Calculated properties

r2SCAN+rVV10 predicts that MnGaSb2O6 (space group P-1) has a Young's modulus of 67 GPa.